DFT results

[MACE-MPA-0 (machine-learned potential)] ZrAg5 [P4/mmm], Mg substituting for Ag (site 3 of 3), 1 in 20: substitution energy E_sub = -0.28 eV
[MS-PBEl] monoclinic Sb8Se3 [C2/m], Br substitutional on Se (Br_{Se}) (3-fold site), 1 in every 9 substituted (remark: doubtful: it includes the strain energy of another functional's geometry): substitution energy E_sub = 0.24 eV
[DFT (r2SCAN)] SnSi3 [P3m1], As substituting for Sn (site 2 of 2), 1 in 8: substitution energy E_sub = 0.08 eV
[DFT (r2SCAN)] delafossite AgInO2 [R-3m], Tl substituting for In, 1 in 7: substitution energy E_sub = 2.80 eV
[DFT (r2SCAN)] monoclinic Pd5Au2Te [C2/m], Ag substitutional on Pd (Ag_{Pd}) (next to 8 Pd and 4 Te), 1 in every 20 substituted: substitution energy E_sub = 0.11 eV
[PET-OMat-S (machine-learned potential)] monoclinic Ge2N2O [Cm], Ta substitutional on Ge (Ta_{Ge}), 1 in every 12 substituted: substitution energy E_sub = -1.44 eV
[MACE-MPA-0 (machine-learned potential)] cubic WMn4Al [F-43m], Mo substitutional on Mn (Mo_{Mn}), 1 in every 16 substituted: substitution energy E_sub = 0.94 eV
[hybrid DFT (HSE06)] CdAs2 [I4122], Na substituting for Cd, 1 in 8 (remark: doubtful: it includes the strain energy of another functional's geometry): substitution energy E_sub = 0.44 eV